DFT results

crystal, space group, theory, density of states at the Fermi energy [per eV per atom]
pyrite-type RhTe₂, -, r2SCAN, 0.66
Ca5CuAg4, P4/mmm, r2SCAN, 0.78
Mg₄Pt₂Y₅, "Pbam, #55", r2SCAN, 0.88
Ir₂La₅Pt₂, "Cmce, #64", r2SCAN, 0.52
ordered Y₃In₀.₅Al₀.₅, "P4/mmm, #123", r2SCAN, 0.72
LuOs₂, "P6₃/mmc, #194", r2SCAN, 0.96
Ca2MgIr2Sn3, Cm, r2SCAN, 0.42
Ce₂Ge₂LaPd₄Si₂, "Immm, #71", r2SCAN, 0.68
Sc2V4Zn3C3, C2/c, r2SCAN, 0.53
Ca₃Ga₇Pd₂, "R-3m, #166", r2SCAN, 0.46
Eu₂Ga₄NiPd, "Amm2, #38", r2SCAN, 0.68
In₅Sc₆Sn, "Immm, #71", r2SCAN, 0.56
BaMg₁₂, "I4/mmm, #139", r2SCAN, 0.38
CoSc₂, "I4/mcm, #140", r2SCAN, 0.97
Ag₃Cu₂Y₃, "P-62m, #189", r2SCAN, 0.59
B₁₃CoLu₄, "P4/mnc, #128", r2SCAN, 0.23
AuTl2, I4/mcm, r2SCAN, 0.34
Pd₅ScTe, "P4/mmm, #123", r2SCAN, 0.47
La2Au, C2/m, r2SCAN, 0.83
BiMn₄Se₈, "R-3m, #166", r²SCAN+rVV10, 0.30
Al₂La₂Sn, "Cmcm, #63", r2SCAN, 0.43
GaIrNiTa, "I-4m2, #119", r2SCAN, 0.10
InPd₁₂Sb₃, "P4/mmm, #123", r2SCAN, 0.47
Ag₄SbSe, "P4/mmm, #123", r2SCAN, 0.17
Ag₂Ga₅Mg₄, "P2/m, #10", r2SCAN, 0.32
GeNi₂Sr, "P6₃/mmc, #194", r2SCAN, 0.55
Rh₄Sn₅, "Fmmm, #69", r2SCAN, 0.33
Ag₂La₃Rh₂Si₄, "Immm, #71", r2SCAN, 0.59
Co₄GaLa, "P-6m2, #187", r2SCAN, 0.90
Ga₂RhSc₃, "P4/mmm, #123", r2SCAN, 0.45
Co₂In₉Sr, "P6/mmm, #191", r2SCAN, 0.21
Y8RhGa2, C2/m, r2SCAN, 0.70